Computed values

Compound	System	Method	Remark	Axial ⁹¹Zr hyperfine coupling b (A∥ = a + 2b) [MHz]
m-ZrO₂	C substituting for O neighboring a missing O atom, charge +1, spin 1/2, on the O site with 4 Zr at a mean 2.21 Å and the O site with 3 Zr at a mean 2.09 Å, about C1 symmetry, nucleus: Zr with 5 O at 2.05 to 2.18 Å and 1 C at 2.18 Å, 2.18 Å from the atom with the most spin	PBEsol on HSE06 geometries	this charge is never the stable one; the isotropic part lacks core polarization	-4.67